First-principles data

Task: estimate the r2SCAN+rVV10 result for a 4-atom Zn cluster on TiN(111), with a full layer of O in the places of the next N (lowest form found, unreacted with the surface) (remark: this method missed its lab check; a larger cell may hold a lower, longer shape; an idealized termination).
Answer: average adatom–adatom binding energy per atom of the cluster, isolated-adatom reference (positive = attractive) 0.83 eV, reaction energy for cluster(N) → cluster(N−1) + isolated adatom, all adsorbed 0.96 eV, energy per atom above the bulk-metal reference 0.69 eV, binding energy per atom relative to free atoms (positive = bound) 0.99 eV and E_frag (2 + 2 atoms, fragments adsorbed) 1.03 eV

Task: estimate the HSE06+D3(BJ)//r2SCAN+rVV10 result for a cluster of 6 Rh atoms on pristine, unpassivated wurtzite ZnO(10-10) (most favorable adsorption geometry found, cluster unreacted with the surface) (remark: the same calculation in r2SCAN+rVV10 missed its lab check; the intact adatom is only metastable; rests on an intact structure that is metastable against reacting with the surface; the program warned about an electronic state).
Answer: average adatom–adatom binding energy per atom of the cluster, isolated-adatom reference (positive = attractive) 1.19 eV